Simulation summary

In1 S3 Sc1, neutral S vacancy defect (next to 1 In and 2 Sc) in a sheet, 20-atom supercell, elemental reference states by r²SCAN → formation enthalpy 2.1 eV
C40 CrSi₂, substitutional O on the Si site, 1/18 substitution by r2SCAN+rVV10 → computed max. energy gap near EF 0.205 eV, computed highest occupied to lowest unoccupied eigenvalue gap 0.000 eV; vs experimental value: undoped CrSi2 (P6222): band gap 0.3 eV (approximate)